[DFT (r2SCAN)] (11-20) trigonal HgCdSSe surface (P3m1, no. 156), 4.2-Å-thick slab: mean distance to the nearest neighbour = 2.494 Å, distance between the film's outermost nuclei = 2.713 Å, shortest distance between two atoms = 2.456 Å
[DFT-PBEsol] (100) orthorhombic Rb3Cs3Cl3IBr2 surface (Cmm2, no. 35), 8.7-Å-thick slab: mean distance to the nearest neighbour = 3.425 Å, distance between the film's outermost nuclei = 6.504 Å, shortest distance between two atoms = 3.278 Å